Compound & Space group & System & Method & Remark & Result \\
\hline
ZrO2 in the antipolar Pbca structure, dual-substituted on the cation sublattice with 6.25% Ca and 12.5% Nb & - & fully relaxed, single Zr26Nb4Ca2O64 SQS & HSE06 on r2SCAN+rVV10 geometries & not checked against measurements & relative energy with respect to the ferroelectric Pca2_1 phase -2.3 meV per formula unit \\
reaction Ti(N(CH3)2)3(Cp)* → Ti(CH3NCH2)(N(CH3)2)2(Cp)* + H* on Si-terminated C54-TiSi2(111) precovered with 8.8 Cl per nm² & - & slab area 1.82 × 10⁻¹⁴ cm² per cell & optB88-vdW//rev-vdW-DF2 & the same calculation in rev-vdW-DF2 missed its lab check on clean surfaces' barriers; the surface itself rearranges; counts from the reactant's rearranged layer; may include a further rebuilding of the surface; only an estimate, as no saddle converged; it binds differently on the clean surface & ΔE_a,app (covered − clean), with gas-phase reference states -0.42 eV \\
β-Ga2O3 & C2/m & S on O's site, on the O site with 3 Ga neighbours at a mean 1.91 Å, net spin 1 μB at charge +3 and 0 μB at charge +2 & DD-r2SCAN & one charge is never the lowest (negative U) & mass-weighted atomic displacement between the relaxed +3 and +2 charge states 3.04 amu^½ Å; peak atomic displacement for the +3/+2 charge-state pair 0.18 Å \\
CuAu-type In0.5Ga0.5As & - & Si(In)–H(i) complex, In and Ga in alternate (001) planes (the real alloy is mostly random), charge 0, Cs symmetry, atom: the defect's Si, with 1 H and 4 As as neighbours & r2SCAN & - & ω_E (stiffest axis, all other atoms clamped) 370 1/cm; second-highest vibrational wavenumber from the single-atom partial Hessian (all other atoms frozen) 357 1/cm; single-atom vibrational frequency in the softest direction with all other atoms frozen 350 1/cm \\
CoCl2(10-14) with one added CoCl2 unit & - & reaction Co(PEt3)* + 2 Cl* → CoCl2(PEt3)(g) at the added Co atom (originally bonded to 4 Cl), 1.49 nm² cell & ωB97M-V//r2SCAN+rVV10 & not checked against measurements; another spin state is close in energy & etch product desorption energy 2.22 eV \\
monoclinic ZrO2 & P21/c & point defect As(Zr), spin magnetic moments of 0 and 1 μB in charge states +1 and 0, respectively & HISS & one charge is never the lowest (negative U); one vibration describes it poorly; the carrier changes its orbital on the way; the host also self-traps holes; such barriers missed their lab check, and real ones can be far lower & hole capture barrier E_b (classical, CCD, initial charge state q = 0) 0.54 eV; nonradiative hole capture barrier in the Marcus approximation, charge state 0 before capture 0.12 eV \\
sapphire (Al2O3) & - & point defect Fe(i), uncharged, 2 unpaired electrons per defect, mean over crystal directions & r2SCAN + T-matrix and Boltzmann transport & this method missed its lab check; leaves out scattering by the defect's spin or reorientation; may not be converged in the phonon mesh & lattice thermal conductivity at room temperature for a defect concentration of 1 × 10¹⁷ cm⁻³ 39.5 W/m·K; κ_ph (T = 300 K, n_def = 1 × 10¹⁸ cm⁻³) 39.2 W/m·K; κ_L at room temperature with 1 × 10¹⁹ defects/cm³ 36.7 W/m·K; lattice thermal conductivity κ_L (300 K, 1e20 defects/cm³) 26.0 W/m·K; phononic thermal conductivity at room temperature with 1 × 10²¹ defects per cubic centimetre 11.3 W/m·K \\
monoclinic As2Se3 & - & point defect Cl(i) & r2SCAN+rVV10 & the guest may have taken a host atom's site; this charge state isn't settled & Bader charge of the Cl atom in charge state +3 -0.47 e \\
reaction Ti(cyclo[CCHCHCHCH])(CH3)2(Cp)* → Ti(CH3)2(Cp)* + cyclo[CCHCHCHCH]* on Si/Ti-terminated Ti5Si3(0001) & - & - & harmonic transition-state theory on r2SCAN+rVV10//rev-vdW-DF2 & the same calculation in rev-vdW-DF2 missed its lab check on barriers; run without spin, with rev-vdW-DF2's change with spin added; the program warned about an electronic state; an adsorbate's ring lies on the surface, and has nearly left its metal & log₁₀ of the forward rate constant k_f (s⁻¹) at 200 °C -0.7; log₁₀ of the forward rate constant k_f (s⁻¹) at 300 °C 1.7; log₁₀ of the forward rate constant k_f (s⁻¹) at 400 °C 3.5 \\
MeOH adsorbed on GaN(10-10), with one OH on each top Ga and one H on each top N & - & coverage 1.01 per nm², intact & r2SCAN+rVV10 & - & shortest hydrogen bond (O-H···O), adsorbate H to acceptor 1.71 Å; largest change in d(O–H) from the free to the adsorbed molecule 0.027 Å; largest change in d(C–H) from the free to the adsorbed molecule 0.006 Å; largest change in d(C–O) from the free to the adsorbed molecule 0.003 Å \\
gas-phase dissociative electron attachment e⁻ + S(OH)(OtBu) → S(OH) + OtBu⁻ & - & - & ωB97M-V//ωB97X-D3(BJ) & not checked against measurements & thermochemical onset at 0 K 1.05 eV \\
the reaction CH3CH(CH3)OH* → CH3CH(CH3)O* + H* on Ru(0001) precovered with 1.3 hfac per nm² & - & 1.59 nm² cell, hfac: hexafluoroacetylacetonate & harmonic transition-state theory on optB88-vdW//rev-vdW-DF2 & the same calculation in rev-vdW-DF2 missed its lab check on clean surfaces' barriers; the barrier may be too high, as the path starts above the reactants' lowest state; any barrier to entering the layer is left out; may be too fast, as any rise to the separated fragments isn't counted & log10(reaction probability per collision from the gas) at 300 °C, site blocking by the layer ignored 0.0 \\
outward diffusion of H at the Pd(111) surface & - & the most weakly bound atom of an adsorbed layer of 15.1 H atoms/nm² (9 per cell), with the others left on the surface, from its most stable site 2.15 to 4.3 Å deep to that up to 2.15 Å deep & BEEF-vdW on rescaled rev-vdW-DF2 geometries & not checked against measurements & energy barrier for the entire pathway, neglecting zero-point vibrational energy 0.11 eV \\
Ni(EtCp)2 adsorbed on Al/Ni-terminated NiAl(110) precovered with 1.8 CH3CH(CH2)CH3 per nm² & - & slab area 1.64 × 10⁻¹⁴ cm² per cell & rev-vdW-DF2 & this method missed its lab check on clean surfaces & binding energy to the surface (negative if bound) -1.20 eV \\
LuSi & Cmcm & interstitial C next to a vacancy of Lu, in a hole beside the vacant site & PBEsol & not checked against measurements; probably only metastable against splitting into two defects & formation energy relative to the most stable C site in the extreme Lu-rich limit, where a native defect has zero formation energy 6.04 eV; formation energy relative to the most stable C site in the extreme Si-rich limit, where a native defect has zero formation energy 1.43 eV; formation energy relative to the most stable C site, at the midpoint of the chemical potential range 3.20 eV \\
gaseous AlCl2(OCH2CF3) & - & name: dichloro(2,2,2-trifluoroethoxo)aluminium & binary-encounter-Bethe (BEB) theory on G0W0 levels//ωB97X-D3(BJ) & not checked against measurements & electron energy at the peak of the ionisation cross section 86 eV \\